{"formula": "AgCrF3", "sg": "I4/mcm", "case": "no spin", "xc": "DFT (PBE)", "calculated bandgap [eV]": 0.00}